Simulation summary

Calculations on AlH3(N(CH3)3)* on Cl-precovered Ru(0001) (5.9 Cl/nm²) (periodic surface cell of 1.02 square nanometres) with r2SCAN+rVV10//rev-vdW-DF2 (remark: the same calculation in rev-vdW-DF2 missed its lab check on clean surfaces; it may split as it lands) yield a shift in adsorption energy vs. the clean surface (positive if weaker) of 0.79 eV.